Calculated properties

CaMgYZn [P4mm] was studied in r2SCAN, where its Fermi-surface average of v_F equals 3.407 10⁵ m/s, its directionally averaged bare plasma frequency equals 3.538 eV, its Drude ħω_p (ab-plane component) equals 3.531 eV, its bare c-axis plasma frequency ω_p,c equals 3.552 eV, its ρ × λ (directional average) equals 17.73 10⁻¹⁶ Ω m² and its in-plane ρλ product equals 18.22 10⁻¹⁶ Ω m².
Within mBJ+SOC, Mg₂PbGeAs₄ [I4̄] is found to have a directionally averaged hole effective mass (harmonic mean) of 0.228 m₀.